[PBEsol] Sn, (110)-oriented film, thickness of about 8 Å, with substitution of the outermost Sn by Bi: DOS within ~0.2 eV of E_F = 0.467 states/eV per atom
[PBEsol] Sc8Ta in I4/mmm: formation enthalpy = 0.1 eV per atom
[HISS] Zn₂Pu in No. 227, W-for-Pu substitution (W_Pu), 1 out of 8: DOS within ~0.4 eV of E_F = 0.395 states/eV per atom, spin polarisation in the vicinity of the Fermi level = 2.35 %, total spin moment m_s of the cell = 40.85 Bohr magnetons, largest single-site spin moment (m_max) = 5.338 Bohr magnetons
[LDA] Co₂Cr₂V₃Nb in No. 107 (remark: doubtful: it includes the strain energy of another functional's geometry): mixing enthalpy with respect to P4/mmm V₂CrCo and P4/mmm Nb₂CrCo = 48.20 meV/atom
[r²SCAN] Au₄Ti in No. 12, Sn-for-Au substitution (Sn_Au), 1 out of 24: substitution energy E_sub = 1.3 eV
[HSE06] TlHgKTe in No. 216, (110)-oriented surface, thickness t = 11.3 Å: mean NN distance = 3.365 angstrom, distance between the top and bottom atomic planes of the slab = 9.881 angstrom, smallest interatomic separation = 3.249 angstrom
[MS1] Ba3V2O8 in R-3m, Zr substituting for Ba (6-fold site), 16.7% Zr: total spin moment m_s of the cell = 2 Bohr magnetons
[PBEsol] Ir₂TaScCa in No. 119: formation enthalpy = -0.6 eV per atom
[HSE06] Nb₄Ba₅LiO₁₅ in No. 166: formation enthalpy = -2.9 eV per atom
[r²SCAN-L] WTi₂Ge₂ in No. 127: DOS within ~0.4 eV of E_F = 0.442 states/eV per atom
[SCC-DFTB (tight binding)] fcc Ag, (311)-oriented surface, thickness t = 4.9 Å: surface energy σ = 1.2 J/m²; vs measured: Ag (Fm-3m): mean surface energy = 1.14 J/m² (crystal-vapor)
[HSE06] Ir2ZnAl, (110) film, about 13 Å thick (remark: doubtful): DOS within ~0.2 eV of E_F = 0.305 states/eV per atom